1. VIr3 (Pm-3m), Ga substituting for Ir, 1 in 24: HSE12s density of states within about 0.4 eV of the Fermi level 0.377 states/eV per atom